Calculated properties

cubic Co4CuSi7 [P-43m, cubic]; rev-vdW-DF2 (remark: doubtful: it includes the strain energy of another functional's geometry); mixing energy relative to CoSi2 and CoCu2 in the Fm-3m structure -28.77 meV/atom
Mg3Zn4O7 [R3m], neutral O vacancy (site 4 of 7), 42-atom cell, from the pure elements; DFT-PBE; energy of formation 5.31 eV
rhombohedral NbSTe [R3m, rhombohedral], nanosheet, 4 layers; rev-vdW-DF2; energy of cleavage 0.45 J m⁻²
CoNiAl2 [P21], (100) surface, 13.7 Å film; DFT (r2SCAN); average DOS within approximately ±0.2 eV of the Fermi level 0.610 states/eV per atom
InGaSSe [P-3m1], neutral In-on-Ga antisite, 32-atom cell; PBE+D3(BJ); average outward movement of the atoms coordinating the defect site 0.137 angstrom; max. displacement of host atoms 0.190 angstrom
tetragonal LiFeAs [P4/nmm, tetragonal], (100) surface plane, 7.5 Å film; DFT (LDA) (remark: doubtful); calculated electronic band gap 0.00 eV
fluorite-type AuIn2; revPBE (remark: doubtful); average DOS within approximately ±0.4 eV of the Fermi level 0.324 states/eV per atom
rhombohedral Hf2CO [R-3m, rhombohedral]; MACE-MPA-0 (machine-learned potential) (remark: without LO-TO splitting); highest optical phonon frequency at Γ 454 cm^-1
monoclinic Pt2GeSi [P21/m, monoclinic], (010) surface plane, 3.7 Å film; DFT-PBE; γ_surf 0.87 J m⁻²
211 MAX phase Nb2AlC; DFT-PBE; volume 14.7 Å^3/atom
monoclinic Sb4S3Te3 [Cm, monoclinic], nanosheet, 1 layer; HSE06@PBE (remark: doubtful); E_vac − E_VBM 5.92 eV
beta-PtI2 [P21/c, monoclinic], (010) surface plane, 8.5 Å film; RPBE; EA 4.75 eV
triclinic MgCdZn4O6 [P1, triclinic], Mn_Zn center (site 4 of 4), 1 in 8; DFT (r2SCAN); total spin moment m_s of the cell 5 μ_B; largest local magnetic moment (spin contribution) 3.998 μ_B
triclinic LaB2O4Br [P-1, triclinic]; PBEsol+D3; formation energy per atom -2.91 eV atom⁻¹
orthorhombic ZnAs, (001) surface plane, 11.5 Å film; rev-vdW-DF2 (remark: doubtful: it includes the strain energy of another functional's geometry); γ_surf 0.59 J m⁻²
HfTiSi2C4 [P3m1], (11-20) surface, 6.5 Å film; DFT-PBE; EA 3.10 eV